{"compound": "GeMgTa", "space_group": "P4/nmm, #129", "method": "vdW-DF3-opt2", "density of states within about 0.2 eV of the Fermi energy [states/eV per atom]": 0.397}
{"compound": "(11-20) Cr2SbTe6 surface", "space_group": "P-31m, #162", "system": "14.0 Å film", "method": "GGA-PBEsol", "remark": "not the ground state", "surface energy γ [J m⁻²]": 0.5}
{"compound": "LaP4ScY2", "space_group": "P2/m, #10", "method": "mBEEF", "density of states within about 0.4 eV of the Fermi energy [states/eV per atom]": 0.068}
{"compound": "Sc3Rh2PdGa3", "space_group": "P31m", "system": "neutral Ga vacancy, 27-atom cell", "method": "HSE", "density of states within about 0.4 eV of the Fermi energy [states/eV per atom]": 0.510}
{"compound": "Al2B3N6Sc", "space_group": "Cm, #8", "system": "neutral B vacancy (site 2 of 3), 36-atom cell, from the pure elements", "method": "r²SCAN", "defect formation energy [eV]": 4.1}
{"compound": "(11-20) RhSr2Zn surface", "space_group": "R3m, #160", "system": "4.3 Å film", "method": "r²SCAN+D3(BJ)", "surface energy γ [J m⁻²]": 0.7}
{"compound": "PdPt9Ti2", "space_group": "P4/mmm, #123", "system": "Ni replacing Pt (site 2 of 4), 1 in 18", "method": "MACE-MPA-0 (machine-learned potential)", "energy of substitution [eV]": 0.4}
{"compound": "Ir2NbRu", "space_group": "P4/mmm, #123", "system": "neutral Nb antisite on the Ru site, 32-atom cell, from the pure elements", "method": "HSE", "remark": "doubtful: it includes the strain energy of another functional's geometry", "defect formation energy [eV]": 0.1}
{"compound": "ordered Hg0.25Zn0.75Se", "space_group": "Pmn2_1, #31", "system": "Cd replacing Zn (site 2 of 2), 4.17% Cd", "method": "HSE", "unit-cell edge length a [Å]": 8.233, "b-axis lattice constant [Å]": 7.124, "lattice constant c [Å]": 6.755, "average bond length at the dopant site (4 nearest neighbors) [Å]": 2.633, "per-atom volume change ΔV/V_0 [%]": 0.698}
{"compound": "InSbSe2", "space_group": "R-3m, #166", "method": "PET-OMAD-S (machine-learned potential)", "volume per atom [Å³ per atom]": 26}
{"compound": "Al2Au6Cu", "space_group": "Fmmm, #69", "method": "GGA-PBEsol", "density of states within about 0.2 eV of the Fermi energy [states/eV per atom]": 0.285}
{"compound": "(100) lithium cyanamide surface", "space_group": "I4/mmm, #139", "system": "3.7 Å film", "method": "PBE0@PBE", "calculated band-gap energy [eV]": 5.2}
{"compound": "BCdCl2CsO3Zn", "space_group": "R3, #146", "method": "PBEsol+D3", "bulk modulus [GPa]": 31}
{"compound": "Mg2AuIn", "space_group": "P4/mmm", "system": "Ca substituting for Mg, 1 in 16", "method": "r²SCAN", "density of states within about 0.4 eV of the Fermi energy [states/eV per atom]": 0.329}
{"compound": "hexagonal germanium dioxide", "system": "Ir replacing Ge, 1 in 9", "method": "r²SCAN", "energy of substitution [eV]": 6.0}
{"compound": "Ta4Pd", "space_group": "Fmmm", "system": "(001) surface, 11.1 Å film", "method": "GGA-PBEsol", "surface energy γ [J m⁻²]": 2.6}